Crystal & Symmetry & Theory & Enthalpy of formation [eV atom⁻¹] \\
\hline
NbCa$_{2}$N$_{3}$ & C2/c & PET-MAD-S 1.6 (machine-learned potential) & -1.36 \\
Ta$_{2}$VScO$_{8}$ & P2 & r²SCAN & -3.23 \\